At the PET-OMAD-S (machine-learned potential) level, Al7GaP2As6 (Imm2) shows a GH of 37.23 GPa, an isotropic Young's modulus in the Voigt–Reuss–Hill (VRH) scheme of 94.90 GPa, a Γ-point frequency of the computational cell's topmost phonon branch of 396.2 cm-1 and a mixing enthalpy with respect to Amm2 Ga4PAs3 and Amm2 Al4PAs3 of 3.612 meV per atom. According to DFT (PBE), W4SeTe7 (Cm) has a computed maximum bandgap in the neighbourhood of the Fermi energy of 0.823 eV and a computed energy separation between the highest filled and lowest empty states of 0.823 eV. According to DFT (PBE), a neutral native P interstitial in Ga4P3As (Amm2) (32 atoms per supercell) (remark: doubtful) has a computed maximum bandgap in the neighbourhood of the Fermi energy of 0.328 eV. Experiment gives GaP0.75As0.25 (alloy, F-43m) a band gap of 2.12 eV (300 K, indirect, single-crystal epitaxial film, optical measurement). At the WC level, a neutral missing Co atom in Co3NiSi8 (Pm-3m) (24 atoms per supercell) shows an electronic DOS in a window of about ±0.4 eV centered on the Fermi energy of 0.271 states/eV per atom. According to revTPSS, Pb-site Al in magnesium plumbide (Fm-3m) (25% Al-doped) has an electronic DOS in a window of about ±0.4 eV centered on the Fermi energy of 0.276 states/eV per atom. According to r2SCAN meta-GGA, a (11-20)-oriented CaCdGeP2 surface (P63mc) (film 7.9 angstroms in thickness) (remark: doubtful: the gap is so narrow that the bands may be crossed or inverted) has a computed bandgap of 0.09 eV. According to rSCAN, a (0001)-oriented indium(III) sulfide surface (R-3c) (film 8.8 angstroms in thickness) has an electron affinity χ of 5.08 eV. At the PBE+D3(BJ) level, SnGeBi4Te8 (Cm) shows a mean separation ⟨d⟩ between bismuth and its 6 closest neighbors of 3.153 Å.